Computed values

LaMgReO6 (P312)
functional: r²SCAN
O 2p electron count per atom (filled states): 4.9
VBM-referenced center of mass of the occupied O 2p partial DOS: -1.93 eV

BaLa<sub>3</sub>Ru (C2/m, monoclinic)
functional: r²SCAN
Ru 4d electron count per atom (filled states): 7.4
occupied Ru 4d band center relative to the Fermi level: -2.52 eV

InNiPt<sub>2</sub> (I4/mmm, tetragonal)
functional: r²SCAN
In 5p electron count per atom (filled states): 2.3
occupied In 5p band center relative to the Fermi level: -4.42 eV

As<sub>4</sub>CaPd<sub>3</sub>Sr<sub>2</sub> (P-4m2, tetragonal)
functional: r²SCAN
Pd 4d electron count per atom (filled states): 9.3
occupied Pd 4d band center relative to the Fermi level: -3.18 eV
As 4s electron count per atom (filled states): 1.7
occupied As 4s band center relative to the Fermi level: -10.89 eV
As 4p electron count per atom (filled states): 4.0
occupied As 4p band center relative to the Fermi level: -2.89 eV

PaUO4 (I41/amd)
functional: r²SCAN+U
U 5f electron count per atom (filled states): 3.0
VBM-referenced center of mass of the occupied U 5f partial DOS: -0.77 eV
O 2p electron count per atom (filled states): 4.6
VBM-referenced center of mass of the occupied O 2p partial DOS: -5.44 eV

C<sub>9</sub>H<sub>4</sub>Br<sub>3</sub>N (P2<sub>1</sub>/c, monoclinic)
functional: r²SCAN+rVV10
Br 4p electron count per atom (filled states): 5.0
VBM-referenced center of mass of the occupied Br 4p partial DOS: -2.29 eV

B<sub>2</sub>Ir<sub>2</sub>Pt (I4/mmm, tetragonal)
functional: r²SCAN
Ir 5d electron count per atom (filled states): 7.7
occupied Ir 5d band center relative to the Fermi level: -4.02 eV
Pt 5d electron count per atom (filled states): 9.0
occupied Pt 5d band center relative to the Fermi level: -3.35 eV
B 2p electron count per atom (filled states): 2.4
occupied B 2p band center relative to the Fermi level: -6.34 eV

InScY<sub>2</sub> (P4/mmm, tetragonal)
functional: r²SCAN
Y 4d electron count per atom (filled states): 2.1
occupied Y 4d band center relative to the Fermi level: -1.26 eV
Sc 3d electron count per atom (filled states): 1.7
occupied Sc 3d band center relative to the Fermi level: -0.91 eV
In 5s electron count per atom (filled states): 1.2
occupied In 5s band center relative to the Fermi level: -5.74 eV

RbScSnBr6 (P312)
functional: r²SCAN+rVV10
Br 4p electron count per atom (filled states): 5.5
VBM-referenced center of mass of the occupied Br 4p partial DOS: -2.22 eV

Zn4P6N12S (I-43m)
functional: r²SCAN
S 3p electron count per atom (filled states): 5.2
VBM-referenced center of mass of the occupied S 3p partial DOS: -2.06 eV

AlHfPtTc (F-43m, cubic)
functional: r²SCAN
Al 3p electron count per atom (filled states): 2.3
VBM-referenced center of mass of the occupied Al 3p partial DOS: -3.98 eV

Cd<sub>2</sub>F<sub>8</sub>MoNa (Cmmm, orthorhombic)
functional: r²SCAN+U
Cd 4d electron count per atom (filled states): 9.9
VBM-referenced center of mass of the occupied Cd 4d partial DOS: -6.74 eV
Mo 4d electron count per atom (filled states): 3.8
VBM-referenced center of mass of the occupied Mo 4d partial DOS: -2.24 eV
F 2p electron count per atom (filled states): 5.7
VBM-referenced center of mass of the occupied F 2p partial DOS: -3.93 eV

O<sub>4</sub>RhSb (Pnc2, orthorhombic)
functional: r²SCAN
Rh 4d electron count per atom (filled states): 7.2
VBM-referenced center of mass of the occupied Rh 4d partial DOS: -2.64 eV
Sb 5s electron count per atom (filled states): 0.7
VBM-referenced center of mass of the occupied Sb 5s partial DOS: -9.80 eV
Sb 5p electron count per atom (filled states): 1.1
VBM-referenced center of mass of the occupied Sb 5p partial DOS: -6.91 eV

Mg4Rh2CuAu (R-3m)
functional: r²SCAN
Rh 4d electron count per atom (filled states): 9.0
occupied Rh 4d band center relative to the Fermi level: -2.12 eV
Cu 3d electron count per atom (filled states): 9.8
occupied Cu 3d band center relative to the Fermi level: -3.20 eV
Au 5d electron count per atom (filled states): 9.8
occupied Au 5d band center relative to the Fermi level: -5.45 eV

PbPd<sub>6</sub>Sc (P4/mmm, tetragonal)
functional: r²SCAN
Sc 3d electron count per atom (filled states): 1.7
occupied Sc 3d band center relative to the Fermi level: -2.57 eV
Pd 4d electron count per atom (filled states): 9.4
occupied Pd 4d band center relative to the Fermi level: -2.65 eV
Pb 6s electron count per atom (filled states): 1.6
occupied Pb 6s band center relative to the Fermi level: -8.71 eV

alpha-AlBO<sub>4</sub>Pb
functional: r²SCAN
B 2p electron count per atom (filled states): 1.1
VBM-referenced center of mass of the occupied B 2p partial DOS: -5.08 eV
O 2p electron count per atom (filled states): 5.0
VBM-referenced center of mass of the occupied O 2p partial DOS: -3.31 eV

FeNbTa (I4mm, tetragonal)
functional: r²SCAN
Ta 5d electron count per atom (filled states): 4.0
occupied Ta 5d band center relative to the Fermi level: -2.46 eV
Nb 4d electron count per atom (filled states): 4.3
occupied Nb 4d band center relative to the Fermi level: -2.40 eV
Fe 3d electron count per atom (filled states): 6.8
occupied Fe 3d band center relative to the Fermi level: -2.32 eV

AgIr<sub>4</sub>Sc<sub>5</sub> (P4/mmm, tetragonal)
functional: r²SCAN
Sc 3d electron count per atom (filled states): 1.9
occupied Sc 3d band center relative to the Fermi level: -2.81 eV
Ir 5d electron count per atom (filled states): 8.1
occupied Ir 5d band center relative to the Fermi level: -3.11 eV
Ag 4d electron count per atom (filled states): 9.8
occupied Ag 4d band center relative to the Fermi level: -5.37 eV

O<sub>6</sub>Pu<sub>2</sub>Tl (P312, trigonal)
functional: r²SCAN+U
Pu 5f electron count per atom (filled states): 4.7
VBM-referenced center of mass of the occupied Pu 5f partial DOS: -1.84 eV
O 2p electron count per atom (filled states): 4.6
VBM-referenced center of mass of the occupied O 2p partial DOS: -2.84 eV

Bi<sub>5</sub>Ca<sub>8</sub>Sn (I-4, tetragonal)
functional: r²SCAN+rVV10
Bi 6p electron count per atom (filled states): 4.8
occupied Bi 6p band center relative to the Fermi level: -1.52 eV

CsO<sub>8</sub>PmSe<sub>2</sub> (P-3, trigonal)
functional: r²SCAN
O 2p electron count per atom (filled states): 4.9
VBM-referenced center of mass of the occupied O 2p partial DOS: -1.79 eV

AlHf4N2S (P-6m2)
functional: r²SCAN
S 3p electron count per atom (filled states): 4.5
occupied S 3p band center relative to the Fermi level: -6.09 eV

La<sub>4</sub>N<sub>2</sub>Se<sub>2</sub>Te (C2/m, monoclinic)
functional: r²SCAN+rVV10
Te 5s electron count per atom (filled states): 1.7
VBM-referenced center of mass of the occupied Te 5s partial DOS: -10.04 eV
Te 5p electron count per atom (filled states): 4.5
VBM-referenced center of mass of the occupied Te 5p partial DOS: -1.69 eV
Se 4p electron count per atom (filled states): 4.7
VBM-referenced center of mass of the occupied Se 4p partial DOS: -1.62 eV

Ba<sub>6</sub>Co<sub>4</sub>La<sub>2</sub>O<sub>15</sub> (Cc, monoclinic)
functional: r²SCAN+U
Co 3d electron count per atom (filled states): 6.9
VBM-referenced center of mass of the occupied Co 3d partial DOS: -4.43 eV
O 2p electron count per atom (filled states): 5.2
VBM-referenced center of mass of the occupied O 2p partial DOS: -2.14 eV